Simulation summary

LuCd8S9 (Cm), middle pair by r2SCAN meta-GGA -> shortest Lu–Lu distance 5.955 angstrom